DFT results

Crystal	Space group	Case	Theory	Remark	Result
hydroxylated monoclinic ZrO2(-111), with 4.5 bridging OH per nm²	-	C atom (bonded to 3 H and N; C-N 1.46 Å; one of 7 alike) of intact adsorbed Zr(NMe2)4, coverage 0.75 per nm²	r2SCAN on r2SCAN+rVV10 geometries	a bond of the surface opens	C Bader charge (ground state) 0.37 e; Bader atomic charge q(C) in the core-hole final state, hole charge counted -0.77 e; increase in the adsorbate's Bader electron population with the core hole (an overestimate of the charge transfer) 0.15; initial-state ΔBE(C 1s) range across like atoms (max − min) 0.30 eV
bare β-Si3N4(10-10)	-	C atom (bonded to 3 H and Si; C-Si 1.84 Å; one of 2 alike) of intact adsorbed SiMe3(NMe2), coverage 0.76 per nm²	r2SCAN on r2SCAN+rVV10 geometries	a bond of the surface opens	C Bader charge (ground state) -0.85 e; Bader atomic charge q(C) in the core-hole final state, hole charge counted -1.45 e; increase in the adsorbate's Bader electron population with the core hole (an overestimate of the charge transfer) 0.10
Cu(100) (clean surface)	-	C atom (in C5MoO5; bonded to O and Mo) of reacted Mo(CO)6 (split into C5MoO5 (on Cu) and CO (on Cu)), adsorbate coverage of 0.99 per nm²	r2SCAN on r2SCAN+rVV10 geometries	other products may be lower	C Bader charge (ground state) 0.93 e
W(110) (clean surface)	-	C atom (bonded to 3 H and C; 4.2 Å above the adsorbate-free surface's top heavy atom) of intact adsorbed ZnEt2, adsorbate coverage of 0.88 per nm²	r2SCAN on r2SCAN+rVV10 geometries	at best metastable, as a reacted form is lower; a charge-transfer final state, so the main line may lie higher	Bader atomic charge q(C) in the core-hole final state, hole charge counted -1.09 e; increase in the adsorbate's Bader electron population with the core hole (an overestimate of the charge transfer) 0.51
hydroxylated m-HfO2(001) at a bridging OH coverage of 7.6 nm⁻²	-	C atom (bonded to H and 2 C) of intact adsorbed acetylacetone (enol), adsorbate coverage of 0.95 per nm²	r2SCAN on r2SCAN+rVV10 geometries	at best metastable, as a reacted form is lower	C Bader charge (ground state) 0.07 e; Bader atomic charge q(C) in the core-hole final state, hole charge counted -1.25 e; increase in the adsorbate's Bader electron population with the core hole (an overestimate of the charge transfer) 0.12
hydroxylated (0001) surface of α-Al2O3 with a bridging OH density of 15.3 nm⁻²	-	C atom (bonded to O and 2 C; one of 6 alike) of intact adsorbed In(acac)3, adsorbate coverage of 0.73 per nm²	r2SCAN on r2SCAN+rVV10 geometries	-	C Bader charge (ground state) 0.77 e; initial-state ΔBE(C 1s) range across like atoms (max − min) 0.15 eV
O-precovered Ru(0001) (0.25 ML, hcp sites, 2×2)	-	C atom (bonded to 2 H, N and C; C-N 1.47 Å, C-C 1.52 Å; one of 2 alike) of intact adsorbed SiH2(NEt2)2, adsorbate coverage of 0.57 per nm²	r2SCAN on r2SCAN+rVV10 geometries	partly dissociated, with a bond stretched by over 18%; at best metastable, as a reacted form is lower; a bond of the surface opens	C Bader charge (ground state) 0.38 e; Bader atomic charge q(C) in the core-hole final state, hole charge counted -0.74 e; increase in the adsorbate's Bader electron population with the core hole (an overestimate of the charge transfer) 0.43; initial-state ΔBE(C 1s) range across like atoms (max − min) 0.09 eV
SiO2(101) (α-cristobalite, 4.9 OCH3 nm⁻²)	-	surface C atom (bonded to 3 H, and to S of the adsorbate; 0.8 Å above the adsorbate-free surface's top heavy atom) beside reacted EtSH (split into C3H8S (with CH3 from the slab, with no bond to the surface) and H (on O)), adsorbate coverage of 0.61 per nm²	r2SCAN on r2SCAN+rVV10 geometries	other products may be lower	C Bader charge (ground state) -0.16 e; Bader atomic charge q(C) in the core-hole final state, hole charge counted -1.15 e
4H-SiC	-	titanium–beryllium complex (Ti(Si)–Be(Si)), 4H polytype, charge -2, on the Si site with 4 C at 1.89 to 1.90 Å and the Si site with 4 C at 1.88 to 1.89 Å, atom: C with 2 Si at 1.81 Å, 1 Be at 1.91 Å and 1 Ti at 1.93 Å, 1.9 Å from the defect	r2SCAN	-	net Bader charge on C in the ground state -2.43 e; change in C Bader charge relative to the perfect crystal 0.30 e
(2×1)-reconstructed Si(100) surface with one Si–OH and one Si–H per dimer, all Si–OH on the same side of the row	-	C atom (in a molecule with no bond to the surface; bonded to 3 H and C) of intact adsorbed HexSH, adsorbate coverage of 0.85 per nm²	r2SCAN on r2SCAN+rVV10 geometries	the surface is metastable, as it has a lower form	C Bader charge (ground state) 0.07 e; Bader atomic charge q(C) in the core-hole final state, hole charge counted -1.09 e; increase in the adsorbate's Bader electron population with the core hole (an overestimate of the charge transfer) 0.05
Mo(110) (clean surface)	-	C atom (bonded to 3 H and N; one of 4 alike) of intact adsorbed Hf(NEtMe)4, adsorbate coverage of 0.65 per nm²	r2SCAN on r2SCAN+rVV10 geometries	-	C Bader charge (ground state) 0.30 e; Bader atomic charge q(C) in the core-hole final state, hole charge counted -0.80 e; increase in the adsorbate's Bader electron population with the core hole (an overestimate of the charge transfer) 0.55; initial-state ΔBE(C 1s) range across like atoms (max − min) 0.39 eV
Ge(100)-(2×1):H with H–Ge–Ge–H dimers	-	C atom (in C4H10AlO; bonded to 3 H and C; one of 2 alike) of the adsorbed product of the step Ge-H* + AlMe2(OiPr) → Ge-AlMe(OiPr)* + CH4, adsorbate coverage of 0.78 per nm²	r2SCAN on r2SCAN+rVV10 geometries	the product may have lower forms	C Bader charge (ground state) -0.04 e; Bader atomic charge q(C) in the core-hole final state, hole charge counted -1.12 e; increase in the adsorbate's Bader electron population with the core hole (an overestimate of the charge transfer) 0.12
clean In0.5Ga0.5As(110) slab	-	C atom (bonded to H and 2 C) of intact adsorbed hexafluoroacetylacetone (enol), adsorbate coverage of 0.69 per nm²	r2SCAN on r2SCAN+rVV10 geometries	the alloy is an ordered stand-in	C Bader charge (ground state) 0.11 e; Bader atomic charge q(C) in the core-hole final state, hole charge counted -1.23 e; increase in the adsorbate's Bader electron population with the core hole (an overestimate of the charge transfer) 0.34
bare Co(0001)	-	C atom (bonded to H, 2 C and Hf; one of 10 alike) of intact adsorbed HfCp2Cl2, coverage 1.19 per nm²	r2SCAN on r2SCAN+rVV10 geometries	-	C Bader charge (ground state) -0.16 e; initial-state ΔBE(C 1s) range across like atoms (max − min) 0.37 eV
Au	Fm-3m	interstitial carbon (C(i)), C at its preferred site, with 4 Au in its coordination shell	r2SCAN	-	QTAIM atomic charge q(C) -0.29 e; Bader atomic volume of carbon 8.2 Å³
clean C54-TiSi2(001)	-	C atom (in C2H6Al; bonded to 3 H and Al, and to Ti of the surface) of reacted AlHMe2 (split into C2H6Al (on Si and Ti) and H (on Si and Ti)), adsorbate coverage of 0.64 per nm²	r2SCAN on r2SCAN+rVV10 geometries	the thin slab distorts; the surface is metastable, as it has a lower form; other products may be lower	C Bader charge (ground state) -0.70 e; Bader atomic charge q(C) in the core-hole final state, hole charge counted -1.37 e; increase in the adsorbate's Bader electron population with the core hole (an overestimate of the charge transfer) 0.43
bare Cu2O(111)	-	C atom (bonded to O and 2 C) of intact adsorbed hexafluoroacetylacetone (enol), coverage 0.81 per nm²	r2SCAN on r2SCAN+rVV10 geometries	another termination may be more stable; the surface is metastable, as it has a lower form; includes a rearrangement of the slab; at best metastable, as a reacted form is lower; less sure, as electrons probably drifted into a level that the hole pulls down	Bader atomic charge q(C) in the core-hole final state, hole charge counted -0.22 e; increase in the adsorbate's Bader electron population with the core hole (an overestimate of the charge transfer) 0.56
hydroxyl-covered anatase TiO2(001) with a terminal OH density of 4.7 × 10¹⁴ cm⁻²	-	C atom (in C9H24N3Ti; bonded to 3 H and N; one of 3 alike) of the adsorbed product of the step O-H* + Ti(NEtMe)4 → O-Ti(NEtMe)3* + HNEtMe, adsorbate coverage of 0.78 per nm²	r2SCAN on r2SCAN+rVV10 geometries	the real surface's full reconstruction is left out; the product may have lower forms	C Bader charge (ground state) 0.33 e; Bader atomic charge q(C) in the core-hole final state, hole charge counted -0.74 e; increase in the adsorbate's Bader electron population with the core hole (an overestimate of the charge transfer) 0.09; initial-state ΔBE(C 1s) range across like atoms (max − min) 0.07 eV
hydroxylated (0001) surface of wurtzite ZnO with 5.6 bridging OH groups per nm²	-	C atom (bonded to 3 H and N; one of 4 alike) of intact adsorbed SiMe2(NMe2)2, adsorbate coverage of 0.92 per nm²	r2SCAN on r2SCAN+rVV10 geometries	the slab has an unscreened polarization field; a bond of the surface opens	C Bader charge (ground state) 0.25 e; Bader atomic charge q(C) in the core-hole final state, hole charge counted -0.80 e; increase in the adsorbate's Bader electron population with the core hole (an overestimate of the charge transfer) 0.16; initial-state ΔBE(C 1s) range across like atoms (max − min) 0.29 eV
pristine (0001) facet of hexagonal-phase La2O3	-	C atom (bonded to 3 H and Si; one of 2 alike) of intact adsorbed SiMe2(NMe2)2, adsorbate coverage of 0.83 per nm²	r2SCAN on r2SCAN+rVV10 geometries	a little less sure, as it converged slowly	Bader atomic charge q(C) in the core-hole final state, hole charge counted -1.36 e; increase in the adsorbate's Bader electron population with the core hole (an overestimate of the charge transfer) 0.16
bare β-Ga2O3 (010) surface	-	C atom (in C2H6Ga; bonded to 3 H and Ga; C-Ga 1.97 Å) of reacted GaMe3 (split into C2H6Ga (on O) and CH3 (on Ga)), adsorbate coverage of 0.73 per nm²	r2SCAN on r2SCAN+rVV10 geometries	the surface is metastable, as it has a lower form; other products may be lower	C Bader charge (ground state) -0.49 e; Bader atomic charge q(C) in the core-hole final state, hole charge counted -1.25 e; increase in the adsorbate's Bader electron population with the core hole (an overestimate of the charge transfer) 0.19
Ta(110) (clean surface)	-	C atom (in CH3Al; bonded to 3 H and Al) of the adsorbed product of the step AlMe2* → AlMe* + Me* (earlier: AlMe3 monomer dissociates at its bond to Me), adsorbate coverage of 0.81 per nm²	r2SCAN on r2SCAN+rVV10 geometries	the product may have lower forms; a charge-transfer final state, so the main line may lie higher	Bader atomic charge q(C) in the core-hole final state, hole charge counted -1.38 e; increase in the adsorbate's Bader electron population with the core hole (an overestimate of the charge transfer) 0.92
bare Pnma-NiSi(010) (shortest cell edge along b)	-	C atom (bonded to 3 H and C; 3.8 Å above the adsorbate-free surface's top heavy atom; one of 2 alike) of intact adsorbed SiH2(NEt2)2, adsorbate coverage of 0.44 per nm²	r2SCAN on r2SCAN+rVV10 geometries	the thin slab distorts; the surface is metastable, as it has a lower form	C Bader charge (ground state) 0.02 e; Bader atomic charge q(C) in the core-hole final state, hole charge counted -1.12 e; increase in the adsorbate's Bader electron population with the core hole (an overestimate of the charge transfer) 0.34; initial-state ΔBE(C 1s) range across like atoms (max − min) 0.09 eV
bare Ir(111)	-	C atom (in C5H4; bonded to 2 C, and to 2 Ir of the surface) of the adsorbed product of the step C5H5* → C5H4* + H* (earlier: Cp is adsorbed alone), coverage 0.98 per nm²	r2SCAN on r2SCAN+rVV10 geometries	the product may have lower forms	C Bader charge (ground state) -0.17 e; Bader atomic charge q(C) in the core-hole final state, hole charge counted -0.97 e; increase in the adsorbate's Bader electron population with the core hole (an overestimate of the charge transfer) 1.05
Si0.5Ge0.5(100)-(2×1), with one Cl on each dimer atom	-	C atom (in CH3; bonded to 3 H, and to Si of the surface) of reacted AlMe2Cl (split into CH3AlCl2 (with Cl from the slab, on Cl) and CH3 (on Si)), coverage 0.82 per nm²	r2SCAN on r2SCAN+rVV10 geometries	one random arrangement of the alloy; other products may be lower	C Bader charge (ground state) -0.80 e; Bader atomic charge q(C) in the core-hole final state, hole charge counted -1.45 e; increase in the adsorbate's Bader electron population with the core hole (an overestimate of the charge transfer) 0.31
C-type (bixbyite) In2O3(111) without adsorbates	-	C atom (bonded to 2 O and C, and to O of the surface) of intact adsorbed acetic acid, adsorbate coverage of 0.56 per nm²	r2SCAN on r2SCAN+rVV10 geometries	at best metastable, as a reacted form is lower	C Bader charge (ground state) 1.56 e; Bader atomic charge q(C) in the core-hole final state, hole charge counted 0.40 e; increase in the adsorbate's Bader electron population with the core hole (an overestimate of the charge transfer) 0.62
fluorinated (111)-oriented bixbyite Y2O3 surface with 3.1 μ-F per nm²	-	C atom (in C5HF6O2; bonded to 3 F and C; C-F 1.33 to 1.35 Å, C-C 1.54 Å) of reacted hexafluoroacetylacetone (enol) (split into C5HF6O2 (on Y) and H (on O)), adsorbate coverage of 0.52 per nm²	r2SCAN on r2SCAN+rVV10 geometries	other products may be lower	C Bader charge (ground state) 1.85 e